Calculated properties

At the PBE level, orthorhombic SnGeO₄ (#65) (at 5 GPa) shows a lowest optical phonon frequency at Γ (imaginary shown as negative) of 102.8 cm-1.